DFT results

crystal  space group  system  functional  remark  result  measured
La2Sc2PbSi  I4mm  -  PET-OMAD-S (machine-learned potential)  -  Voigt–Reuss–Hill shear modulus 20.72 GPa; modulus of elasticity (Hill average) 55.59 GPa; elastic stiffness c11 125.0 GPa; elastic stiffness c12 4.83 GPa; elastic stiffness c13 37.71 GPa; elastic stiffness c33 117.1 GPa  -
titanium disulphide (TiS<sub>2</sub>)  No. 122  external pressure of 0.5 GPa  GFN1-xTB (tight binding)  doubtful: it relaxed to a cell whose proportions differ from the given one's by over 8%  m<sub>e</sub>* 2.59 m0  TiS2 (C6, P-3m1): electron mass 1.5 m_e (single crystal, 9e+20 carriers per cm³, 298 K, n-type, Ti-rich)
Al1 F7 K2 Mn1  No. 74  -  PBE+U  -  unit-cell edge length a 7.641 Å; lattice parameter b 10.68 Å; lattice parameter c 8.013 Å  -
LiOH  P4/nmm  +0.75% uniaxial strain along [100]  DFT-LDA  -  average ε<sub>∞</sub> 2.425; orientationally averaged refractive index in the long-wavelength limit 1.557  unstrained LiOH (P4/nmm): refractive index 1.464